Computed values

spinel N₄Sn₃ (space group Fd-3m) by r²SCAN -> volume 13.2 Å³ per atom